{"formula": "H-covered GaN(0001)", "case": "neutral O atom on N's site, H on three top atoms in four, 1.05 nm² cell", "xc": "r2SCAN+rVV10", "remark": "this method missed its lab check; the polar slab has an unscreened field; the reference has a trapped carrier, so it depends on that one's depth", "segregation energy from the sixth atomic layer to the second atomic layer, negative if favourable [eV]": -1.03, "ΔE_seg (L6 → L4), <0 favourable [eV]": -0.39}
{"formula": "H/Si(110)", "case": "neutral S atom on Si's site, 1.25 nm² surface cell", "xc": "r2SCAN+rVV10", "remark": "this method missed its lab check", "segregation energy from the sixth atomic layer to the second atomic layer, negative if favourable [eV]": 0.12, "energy change on moving the atom from the sixth layer to the third layer [eV]": 0.06, "ΔE_seg (L6 → L4), <0 favourable [eV]": 0.00, "segregation energy from the sixth atomic layer to the top atomic layer, with that site's H gone to the gas as ½ H2 (negative if favourable) [eV]": -1.24}